a-Se68Ge20Sb12 was studied in r2SCAN with HSE06's shift (remark: a learned potential made the glass), where its index of refraction at 1550 nm equals 2.673.
a-Ta2O5-Bi2O3-TiO2-PbO (29 mol% TiO2, 21 mol% Bi2O3 and 9.7 mol% PbO, balance Ta2O5) was studied in r2SCAN with HSE06's shift (remark: a learned potential made the glass), where its theoretical Tauc gap equals 4.10 eV and its index of refraction at 633 nm equals 2.196.
Within r2SCAN with HSE06's shift, a-Si0.66La0.34O1.45N0.26 (remark: a learned potential made the glass) is found to have an index of refraction at 633 nm of 1.803.
a-Si0.4B0.36Al0.24O0.68N0.68 was studied in r2SCAN+rVV10 (remark: a learned potential made the glass), where its density equals 2.581 g/cm³, its modulus of elasticity equals 140 GPa, its mean cation coordination number equals 3.68, its bond length (mean) equals 1.651 Å and its ΔE_f equals -1.89 eV/atom.
a-ZrO2-SiO2-La2O3 (35.6 mol% SiO2 and 4.7 mol% La2O3, balance ZrO2) was studied in r2SCAN with HSE06's shift (remark: a learned potential made the glass), where its theoretical Tauc gap equals 5.49 eV and its index of refraction at 633 nm equals 1.933.
a-SiO2-La2O3-TiO2 (20.4 mol% TiO2 and 19.8 mol% La2O3, balance SiO2) was studied in r2SCAN (remark: a learned potential made the glass), where its static relative permittivity ε_r equals 13.2.
Within r2SCAN, Fe60P25Ni15 metallic glass (remark: a learned potential made the glass) is found to have a density of 7.140 g/cm³, an average coordination number of 12.0, a bond length (mean) of 2.535 Å and a ΔE_f of -0.180 eV/atom.
Within r2SCAN with HSE06's shift, a-B0.44Si0.3Al0.26O1.14N0.34 (remark: a learned potential made the glass) is found to have a theoretical Tauc gap of 5.88 eV and an index of refraction at 633 nm of 1.627.
Within r2SCAN+rVV10, a-ZnO-GeO2-Ga2O3 (26.3 mol% GeO2 and 5.3 mol% Ga2O3, balance ZnO) (remark: a learned potential made the glass) is found to have a density of 5.137 g/cm³, a modulus of elasticity of 82.5 GPa, a mean cation coordination number of 4.31, a bond length (mean) of 1.928 Å and a ΔE_f of -1.67 eV/atom.
a-S45Te30Ge20As5 was studied in r2SCAN (remark: a learned potential made the glass), where its static relative permittivity ε_r equals 12.4.
Within r2SCAN, a-ZnO-WO3-In2O3-Ga2O3 (21.2 mol% WO3, 3.2 mol% In2O3 and 2.6 mol% Ga2O3, balance ZnO) (remark: a learned potential made the glass) is found to have a static relative permittivity ε_r of 13.9.
Within r2SCAN+rVV10, a-Ge0.2Sb0.1Se0.7 (remark: a learned potential made the glass) is found to have a density of 4.414 g/cm³, a modulus of elasticity of 14.1 GPa, an average coordination number of 2.51, a bond length (mean) of 2.439 Å and a ΔE_f of -0.162 eV/atom.
amorphous Ni50Fe32B13Nb5 was studied in r2SCAN (remark: a learned potential made the glass), where its density equals 8.163 g/cm³, its average coordination number equals 12.2, its bond length (mean) equals 2.487 Å and its ΔE_f equals -0.0197 eV/atom.
amorphous La50Ta24Hf21Zr5 oxide was studied in r2SCAN+rVV10 (remark: a learned potential made the glass), where its density equals 7.238 g/cm³, its modulus of elasticity equals 92.5 GPa, its mean cation coordination number equals 6.57, its bond length (mean) equals 2.299 Å and its ΔE_f equals -3.60 eV/atom.
a-Si–N–H (40 at.% Si, 50 at.% N and 10 at.% H, ρ = 2.957 g/cm³) was studied in r2SCAN with HSE06's shift (remark: a learned potential made the glass; this method failed a lab check: refractive index), where its index of refraction at 633 nm equals 2.171.
a-Si0.74Ba0.2Zr0.06O0.51N0.86 was studied in r2SCAN with HSE06's shift (remark: a learned potential made the glass), where its theoretical Tauc gap equals 3.71 eV and its index of refraction at 633 nm equals 1.926.